First-principles data

amorphous Si64C36 at 2.368 g/cm³ | r2SCAN+rVV10 (remark: a learned potential made the glass) | scalar pressure -5.9 GPa
amorphous Ge$_{0.18}$Si$_{0.11}$As$_{0.27}$Se$_{0.44}$ | r2SCAN+D3 (remark: a learned potential made the glass) | formation energy -0.124 eV atom⁻¹
amorphous Zr78Y22 oxide | r2SCAN (remark: a learned potential made the glass) | dielectric constant κ (static) 20.7
amorphous Y$_{0.59}$Si$_{0.41}$O$_{1.705}$ | r2SCAN+rVV10 (remark: a learned potential made the glass) | ρ 4.232 g/cm^3 | Young's modulus 106 GPa | mean cationic coordination number ⟨CN⟩ 5.56 | average bond length 2.116 Å | formation energy -3.52 eV atom⁻¹
amorphous silicon calcium boron oxynitride (Ca/(Si+Ca+B) = 0.24, B/(Si+Ca+B) = 0.06, N/(N+O) = 0.68) | r2SCAN+rVV10 (remark: a learned potential made the glass) | ρ 2.855 g/cm^3 | Young's modulus 142 GPa | mean cationic coordination number ⟨CN⟩ 4.41 | average bond length 1.951 Å | formation energy -1.75 eV atom⁻¹
amorphous hafnium lanthanum oxynitride (La/(Hf+La) = 0.5, N/(N+O) = 0.23) | r2SCAN with HSE06's shift (remark: a learned potential made the glass) | theoretical optical band gap (Tauc) 3.68 eV | refractive index at 633 nm 2.213
amorphous In$_{0.57}$Ga$_{0.38}$Si$_{0.05}$O$_{1.525}$ | r2SCAN with HSE06's shift (remark: a learned potential made the glass) | refractive index at 633 nm 2.009
amorphous Si$_{0.76}$Sc$_{0.14}$Mg$_{0.1}$O$_{1.83}$ | a learned potential | ρ 2.421 g/cm^3 | atomic number density 69.53 atoms/nm³ | mean cationic coordination number 4.227
amorphous Ge$_{0.45}$As$_{0.22}$Se$_{0.33}$ | r2SCAN (remark: a learned potential made the glass) | dielectric constant κ (static) 18.8
amorphous Ge$_{0.16}$Se$_{0.23}$S$_{0.61}$ | r2SCAN+rVV10 (remark: a learned potential made the glass) | ρ 2.873 g/cm^3 | Young's modulus 11.0 GPa | CN_avg 2.32 | average bond length 2.218 Å | formation energy -0.0772 eV atom⁻¹
amorphous Zn$_{0.5}$Si$_{0.3}$W$_{0.2}$O$_{1.7}$ | r2SCAN (remark: a learned potential made the glass) | dielectric constant κ (static) 8.60
amorphous Si77Y13Mg10 oxide | r2SCAN with HSE06's shift (remark: a learned potential made the glass) | theoretical optical band gap (Tauc) 6.66 eV | refractive index at 633 nm 1.566
amorphous Ge$_{0.13}$As$_{0.31}$Se$_{0.56}$ | r2SCAN with HSE06's shift (remark: a learned potential made the glass; this method failed a lab check: Tauc gap, between like materials) | theoretical optical band gap (Tauc) 1.53 eV
amorphous Zr62Hf38 oxide | r2SCAN with HSE06's shift (remark: a learned potential made the glass) | theoretical optical band gap (Tauc) 5.17 eV | refractive index at 633 nm 2.156
amorphous In$_{0.47}$Ga$_{0.3}$Sn$_{0.23}$O$_x$ | r2SCAN with HSE06's shift (remark: a learned potential made the glass) | refractive index at 633 nm 2.060
amorphous As$_{0.26}$Sb$_{0.22}$Te$_{0.52}$ | r2SCAN with HSE06's shift (remark: a learned potential made the glass; this method failed a lab check: Tauc gap, between like materials) | theoretical optical band gap (Tauc) 0.669 eV